Calculations on a neutral vacancy on the Ge sublattice (site 5 of 7) in Ge7C (space group P-3m1) (Ge-rich case, periodic cell with 48 atoms) with DFT-LDA (remark: doubtful: it includes the strain energy of another functional's geometry) yield a ΔE_f of 1.5 eV.

With DFT (PBE), we obtain for Ti substituting for In in InGaAsSb (space group R3m) (substituted fraction x = 1/7) (remark: doubtful: the moment doesn't fit the electron count, so bands are partly filled on this k-mesh) a total magnetization of the cell of 0.750 μB and a highest spin magnetic moment among all atomic sites of 0.611 μB.

With rev-vdW-DF2, we obtain for a sheet of Pb3CSe (space group P3m1) (2 layers) (remark: doubtful) a workfunction of 3.8 eV.

Calculations on Sn substituting for Al in RuCoAl2 (space group Fm-3m) (substituted fraction x = 1/16) with SevenNet-l3i5 (machine-learned potential) yield an energy of substitution of 1.9 eV.

With DFT (PBEsol), we obtain for the Co2FeAl(110) surface (space group P4/mmm) (film thickness 4.0 Å) a net magnetic moment μ of 1.3 μB per atom.

With DFT (r2SCAN), we obtain for the TiPdSi2(010) surface (space group P21/m) (film thickness 3.5 Å) a DOS near E_F (about ±0.2 eV) of 0.693 states/eV per atom.

Calculations on K2Mg2SbAs (space group Imma) with DFT (PBEsol) yield a VRH shear modulus G of 16.31 GPa, an isotropic Young's modulus in the Voigt–Reuss–Hill (VRH) scheme of 40.29 GPa, a highest Γ-point phonon frequency of the simulation cell of 292.3 cm^-1, a ΔH_mix relative to KMgAs (P4/nmm) and KMgSb (P4/nmm) of 8.925 meV per atom, a VRH Poisson's ratio of 0.235 and a longitudinal sound speed in the polycrystalline material of 3.906 km/s.

With DFT (PBE), we obtain for a neutral vacancy on the Mg sublattice (site 1 of 2) in Mg4ZnO5 (space group R-3m) (supercell size: 40 atoms) (remark: doubtful: the moment doesn't fit the electron count, so bands are partly filled on this k-mesh) a total magnetization of the cell of 1.816 μB and a highest spin magnetic moment among all atomic sites of 0.215 μB.

Calculations on CaCdZn (space group Ima2) with RPBE+D3 yield a DOS near E_F (about ±0.2 eV) of 0.563 states/eV per atom.

With DFT-LDA, we obtain for the (010) surface of TiMo (space group Cmmm) (9.3 Å film) a surface energy per unit area of 2.5 J/m2.

Calculations on the Ta3Ge4Si2(001) surface (space group C222) (film thickness 6.7 Å) with DFT (PBEsol) yield a DOS near E_F (about ±0.2 eV) of 0.985 states/eV per atom.

With DFT (PBE), we obtain for the GaAlNAs(11-20) surface (space group R3m) (film thickness 5.3 Å) an E_vac − E_VBM of 4.8 eV.

With DFT (PBEsol), we obtain for the GaAl3P3As(11-20) surface (space group R3m) (film thickness 3.9 Å) an E_vac − E_VBM of 5.9 eV.

With optB88-vdW, we obtain for a film, in (001) orientation, of FeCo2 (~8 Å slab cut parallel to the {0001} planes of the hexagonal parent structure) a net magnetic moment μ of 1.9 μB per atom.

Calculations on the HfNi2Si2(100) surface (space group I4/mmm) (film thickness 9.3 Å) with DFT (r2SCAN) yield a workfunction of 4.7 eV.

Calculations on a neutral vacancy on the Si sublattice (site 2 of 4) in CSi4 (space group C2/m) (supercell size: 30 atoms) with DFT (r2SCAN) yield a mean radial displacement of the defect's first coordination shell (positive outward) of -0.343 Å and a maximum atomic displacement in the host lattice of 0.652 Å.

Calculations on the TiSiC2(11-20) surface (space group R3m) (film thickness 4.8 Å) with DFT (PBEsol) yield an average nearest-neighbor distance of 1.875 Å, a film thickness (nucleus to nucleus) of 3.334 Å and a shortest interatomic contact of 1.804 Å.

With WC, we obtain for a film, in (100) orientation, of Zr3Si2 (thickness ≈ 11 Å, As substituted for the outermost Si) a calculated E_g of 0.0 eV.

Calculations on the HfO2(100) surface (space group P42/nmc) (film thickness 5.3 Å) with DFT (r2SCAN) yield an electron affinity χ of 1.8 eV. In the lab, HfO2 (phase not stated) shows an electron affinity of 2.7 eV.

With PBE+D3(BJ), we obtain for a 2D sheet of Pt4S3Se4Te (space group Pm) (1 monolayer) (remark: doubtful) an E_vac − E_VBM of 4.7 eV.

With DFT (PBEsol), we obtain for the CuPt-ordered InGaP2(11-20) surface (space group R3m) (film thickness 10.0 Å) a surface energy per unit area of 0.7 J/m2.

With PW91, we obtain for HfTlAlBi2 (space group P-4m2) a DOS near E_F (about ±0.4 eV) of 0.634 states/eV per atom.

Calculations on the (110) surface of SnGe (space group F-43m) (4.4 Å film, hydrogen-capped) with rev-vdW-DF2 yield an electron affinity χ of 3.8 eV.

With PET-OMat-S (machine-learned potential), we obtain for Co3Fe (space group Pm-3m) a formation energy per atom of 0.0 eV per atom.

Calculations on a sheet of 3R-MoS2 (space group R3m) (1 layer) with HSE06@PBE yield an electron affinity χ of 3.9 eV. Experimentally, MoS2 (P63/mmc) has an electron affinity of 4 eV.

With PET-OMat-S (machine-learned potential), we obtain for the MgGaN(100) surface (space group P4/nmm) (film thickness 6.3 Å) a surface energy per unit area of 1.1 J/m2.

With DFT (PBEsol), we obtain for monoclinic NaOH (space group P21/m) a calculated E_g of 3.0 eV.

Calculations on Li2TaNbO6 (space group R3) with MACE-MPA-0 (machine-learned potential) yield a VRH shear modulus G of 68.53 GPa, an isotropic Young's modulus in the Voigt–Reuss–Hill (VRH) scheme of 169.3 GPa, a C11 of 196.9 GPa, a C12 of 51.73 GPa, a C13 of 62.24 GPa and a C33 of 213.3 GPa.

Calculations on the monoclinic LiYO2(010) surface (film thickness 6.1 Å) with DFT (PBEsol) yield a surface energy per unit area of 1.4 J/m2.

With hybrid DFT (HSE06), we obtain for the (10-10) surface of MgZnSe2 (space group P63mc) (10.8 Å film) a calculated E_g of 2.4 eV.

With DFT (PBEsol), we obtain for In substituting for Ti (site 1 of 2) in HfZrTi2Se8 (space group Pmm2) (substituted fraction x = 1/4) (remark: doubtful) a total magnetization of the cell of 0.095 μB and a highest spin magnetic moment among all atomic sites of 0.019 μB.

With DFT-LDA, we obtain for Sb4Se3Te2S (space group Pm) a volume of 27 Å³ per atom.